First-principles data

* BaBPO5 (P3221): r2SCAN meta-GGA calculated band gap 6.41 eV
* InGeO3 (P-31m, no. 162): HSE06 hybrid DFT calculated band gap 2.72 eV